Simulation summary

Task: estimate the transition-state theory on HSE06-D3(BJ)//r2SCAN+rVV10 result for the etch step (*O)2SiCl2 + Cl2(g) → (*O)SiCl3 + *OCl (Cl2 breaking the Si-O back bond; once the site has reacted with 1 HCl) on SiO$_{2}$(101) (α-cristobalite, 4.9 Cl/nm²) (1.63 nm² cell) (remark: r2SCAN+rVV10 missed its lab check on barriers; a lower path may exist).
Answer: log10 reaction rate (s⁻¹ per free site, from gas, 1 Torr, 25 °C) -42.9, log10 reaction rate (s⁻¹ per free site, from gas, 1 Torr, 250 °C) -23.7, log10 reaction rate (s⁻¹ per free site, from gas, 1 Torr, 600 °C) -13.3, log10(k/s⁻¹) for barrier crossing from the adsorbed state at 25 °C -37.5, log10(k/s⁻¹) for barrier crossing from the adsorbed state at 250 °C -16.5 and log10(k/s⁻¹) for barrier crossing from the adsorbed state at 600 °C -5.4